Task: estimate the DFT (r2SCAN) result for an O atom (neighbours Ga at 1.95 Å (which has 5 O), In at 2.17 Å (6 O), In at 2.19 Å (5 O), In at 2.20 Å (4 O); 3.11 Å from the defect) at an O vacancy holding one H (charge 0; as H on metal; the missing O was bonded to 1 In, 1 Ga and 1 Zn; nearest metals Zn at 2.1 Å, Ga at 2.2 Å, In at 2.3 Å, Zn at 2.8 Å and In at 3.0 Å) in a-InGaZnO$_{4}$ (low density, 5.24 g/cc) (remark: a learned potential made the glass; this form is never the stable one in HSE06).
Answer: net s spin on the atom (in its PAW sphere) 0.008 electrons and net p spin on the atom (in its PAW sphere) 0.051 electrons